3C-SiC [F-43m], Sb on C's site, charge +1, no free-carrier scattering, 1e20 defects/cm³
functional: HSE06 (partly with r²SCAN force constants) + T-matrix and Boltzmann transport
remark: the same calculation in r2SCAN missed its lab check on dopants that give free carriers; may not be converged in the phonon mesh
κ<sub>lat</sub> at 300 K with the defects modeled as pure mass disorder: 197 W m-1 K-1